DFT results

## gas-phase reaction ZnH(NEtMe) → Zn + HNEtMe
r2SCAN-D4//PBE0-D3(BJ) results
remark: not checked against measurements
reaction enthalpy change, ΔH_rxn (298 K): 20.6 kJ mol⁻¹